DFT results

Crystal; Symmetry; Case; Functional; Remark; Result
ZnGaON; Pca21; Zn vacancy; r2SCAN with HSE06 band edges; -; "zero phonon line (electron capture at charge -1) 0.75 eV; relaxation energy (electron capture at charge -1) 0.65 eV; mean phonon energy (electron capture at charge -1) 56 meV; lower bound on the Huang Rhys factor (electron capture at charge -1) 11.5; classical barrier to nonradiative capture (electron capture at charge -1) 0.00 eV"
Si; -; tin–nickel complex (Sn_Si–Ni_i); HSE06; Sn_Si–Ni_i(0) is lower with its parts further apart; net spin moment (charge 0) 0 μB
Ag2Al2TeSe3; C2, no. 5; iron at the aluminum position; r2SCAN+rVV10 with HSE06 band edges; -; "transition level above valence band (0/-1) 1.31 eV; transition level below conduction band (0/-1) 0.88 eV"
Ba3MgGeN4; Pnna, no. 52; (011) surface, terminated by Ge over BaN, from the bulk band edges; HSE06; -; electron affinity 1.3 eV
Fe2NiPdN; P4/mmm, no. 123; (110) surface, terminated by half a plane of Fe over NiPdN; r2SCAN; -; surface energy 2.1 J/m2
PrOBr; P4/nmm, no. 129; selenium at the bromine position, under the most favorable growth conditions for the defect; r2SCAN+rVV10 with HSE06 band edges; -; formation energy with Fermi level in mid gap 0.23 eV
InAlSb (37.8% In); F-43m, no. 216; substitutionally disordered alloy; HSE06; -; "gaps to the conduction edge at other points (L) 1.56 eV; gaps to the conduction edge at other points (near k = (0.39, 0.39, 0.39)) 1.65 eV; gaps to the conduction edge at other points (near k = (0.89, 0, 0)) 1.70 eV"
Sr6CaHf(BO3)6; R-3, no. 148; niobium at the hafnium position; r2SCAN with HSE06 band edges; further charges may be stable; emission width at 300 K (hole capture at charge 0) 0.79 eV
AlTaO4; I4_1md, no. 109; aluminum self-interstitial; r2SCAN with HSE06 band edges; further charges may be stable; "transition level above valence band (+3/+2) 3.50 eV; transition level below conduction band (+3/+2) 0.78 eV"
GeS2; I-42d; S on Ge's site, in the growth that favours it most; r2SCAN with HSE06 band edges; -; formation energy with Fermi level in mid gap 2.42 eV
Sr(SCN)2; C2/c, no. 15; oxygen at the nitrogen position; r2SCAN with HSE06 band edges; -; "transition level above valence band (+1/0) 2.43 eV; transition level below conduction band (+1/0) 2.57 eV; transition level above valence band (0/-1) 3.34 eV; transition level below conduction band (0/-1) 1.66 eV"
BiCuO2; P21/m; Sn on Bi's site; r2SCAN+rVV10 with HSE06 band edges; -; "unpaired electrons (charge +1) 0.00; unpaired electrons (charge 0) 1; unpaired electrons (charge -1) 0.00"
Ba5Bi2O10; Cc, no. 9; oxygen vacancy defect, Wyckoff position 4a at (0.45, 0.42, 0.37), chemical potentials set by the host's decomposition phases; r2SCAN with HSE06 band edges; -; formation energy with Fermi level in mid gap 0.07 eV
wolframite-type MgMoO4; -; nitrogen at the oxygen position, Wyckoff position 4g (0.24, 0.12, 0.6); r2SCAN with HSE06 band edges; further charges may be stable; "zero phonon line (electron capture at charge 0) 2.24 eV; relaxation energy (electron capture at charge 0) 1.06 eV; mean phonon energy (electron capture at charge 0) 77 meV; lower bound on the Huang Rhys factor (electron capture at charge 0) 13.8; classical barrier to nonradiative capture (electron capture at charge 0) 0.32 eV; emission peak if radiative (electron capture at charge 0) 1.17 eV"
ZnO; -; aluminum–vacancy complex (Al_Zn–v_Zn); HSE06; -; "net spin moment (charge +1) 2 μB; net spin moment (charge 0) 1 μB; net spin moment (charge -1) 0 μB"
Ag2Ga2Se3S; C2; N on Se's site, site 4c at 0.24 0.24 0.27; DD-RSH-CAM; -; "transition level above valence band (0/-1) 0.46 eV; transition level below conduction band (0/-1) 1.65 eV"
Rb2Pt(CN)4; Imma, no. 74; hydrogen at an interstitial site; r2SCAN with HSE06 band edges; -; "zero phonon line (hole capture at charge 0) 2.14 eV; relaxation energy (hole capture at charge 0) 0.68 eV; emission peak if radiative (hole capture at charge 0) 1.45 eV; emission width at 300 K (hole capture at charge 0) 0.48 eV"
2H-WSe2; -; nitrogen–rhenium complex (N_Se–Re_W); HSE06; at or just beyond a band edge in HSE06; "transition level above valence band (+1/0) -0.04 eV; transition level below conduction band (+1/0) 1.48 eV; transition level above valence band (0/-1) 1.45 eV; transition level below conduction band (0/-1) 0.00 eV"
TaSiAs; P4/nmm, no. 129; Cr at infinite dilution; r2SCAN; "it replaces Ta; with a chemical potential of -1.39 eV for the replaced atom"; heat of solution from its element 0.29 eV
antiperovskite Sc3SnC; -; (111) surface, terminated by half a plane of C over Sc3Sn; r2SCAN; -; work function 4.1 eV
Ba4InIrO8; Cmmm, no. 65; (010) surface, terminated by O over Ba2O; r2SCAN; -; outer atoms move out from slab middle (O) -0.01 Å
La6OsI10; P-1, no. 2; (011) surface, terminated by I over I (out of LaI), I, La (out of LaI), La and La; r2SCAN+rVV10; -; surface energy 0.2 J/m2
Sr2Ca(PO4)2; R-3m, no. 166; (01-15) surface, terminated by O over 2 O; r2SCAN; -; surface energy 0.8 J/m2
CsTbZnSe3; Cmcm, no. 63; iron at the zinc position, under the most favorable growth conditions for the defect; r2SCAN+rVV10 with HSE06 band edges; -; formation energy with Fermi level in mid gap 0.23 eV
Mn3FeSi4; R3; (01-12) surface, ending in Si over MnSi and Fe; r2SCAN; -; work function 5.0 eV
monoclinic HfO2; P21/c; La on Hf's site next to Si on Hf's site; HSE06; -; "binding energy (positive if they attract) (Fermi level at mid-gap) 0.81 eV; binding energy (positive if they attract) (between neutral defects) 1.31 eV"
SrMnBi2; I4/mmm; dilute Hf solute; r2SCAN+rVV10; it replaces Mn; "heat of solution at saturation 0.96 eV; change of volume 4.1 Å³ per solute atom; solute moment 0.4 μB"
SrGeTeO6; P312; La on Sr's site, in the growth that favours it most; r2SCAN with HSE06 band edges; further charges may be stable; "formation energy with Fermi level at valence band top (charge +1) -3.30 eV; formation energy with Fermi level at valence band top (charge -1) 6.13 eV"
HfZr5N6; C2/m, no. 12; -; r2SCAN; -; "states at Fermi level with spin-orbit coupling 0.31 per eV per atom; cohesive energy with spin-orbit coupling 7.15 eV/atom"
W2MoTe2Se4; P-6m2, no. 187; tellurium vacancy defect, under the most favorable growth conditions for the defect; r2SCAN+rVV10 with HSE06 band edges; -; "formation energy with Fermi level at valence band top (charge 0) 1.57 eV; formation energy with Fermi level at valence band top (charge -1) 2.82 eV; formation energy with Fermi level at valence band top (charge -2) 3.99 eV"
CuScOSe; P4/nmm, no. 129; (102) surface, terminated by CuO over Se; r2SCAN; -; "outer atoms move out from slab middle (O) -0.06 Å; outer atoms move out from slab middle (Cu) -0.56 Å"
YAlGeO5; Pbam, no. 55; neutral yttrium vacancy defect, yttrium-rich environment; r2SCAN; -; "unrelaxed formation energy 16.34 eV; change of net moment 1 μB"